crystal, space group, method, remark, elastic Debye temperature [K]
trigonal MgAg2Te2, P-3m1, GGA-PBEsol, -, 205.3
orthorhombic FrCsPtH2, Cmcm, PET-MAD-S 1.6 (machine-learned potential), doubtful: it relaxed to a cell whose proportions differ from the given one's by over 8%, 103.5
Ti2Pt, I4/mmm, HSE, -, 367.9
Ca2LaTaO6, R-3, GGA-PBEsol, -, 452.6
tetragonal TiIr2In, P4/mmm, GGA-PBEsol, -, 336.3
monoclinic Ba4Se2BrCl3, Cm, GGA-PBEsol, -, 183.5
tetragonal Fr2KH3, I4/mmm, GGA-PBEsol, -, 143.7
rhombohedral SrCaBiBr, R3m, GGA-PBEsol, -, 151.9
trigonal CdHgZnS3, P3m1, GGA-PBEsol, -, 219.7
WRuNi2, I-4m2, GGA-PBEsol, -, 427.2
rhombohedral MgZn3S2Te2, R3m, DFT-LDA, -, 210.2
tetragonal Cd2SnSiN4, I-4, GGA-PBEsol, -, 440.5
tetragonal Ir2InPb, P4/mmm, GGA-PBEsol, -, 203.5
trigonal NaIrTe2, P-3m1, GGA-PBEsol, -, 212.4
tetragonal Cs2MgCdAs2, P-4m2, GGA-PBEsol, -, 184.5
In5NP4, Imm2, GGA-PBEsol, -, 299.5
rhombohedral MgIn2GeO6, R-3, GGA-PBEsol, -, 529.9
orthorhombic Ca2Rh2Hg, Immm, GGA-PBEsol, -, 241.9
orthorhombic Ca2NiPtIn4, Amm2, GGA-PBEsol, -, 248.9
monoclinic Ca4Mg4SeSTe6, Pm, PET-MAD-S 1.6 (machine-learned potential), -, 162.9
tetragonal WIr, P4/mmm, r²SCAN, -, 422.8
SrLaCu, Cmcm, GGA-PBEsol, -, 151.7
K2Cd2SSe2, C2/m, GGA-PBEsol, -, 154.1
orthorhombic HfRu2TiO8, Cmmm, GGA-PBEsol, -, 531.9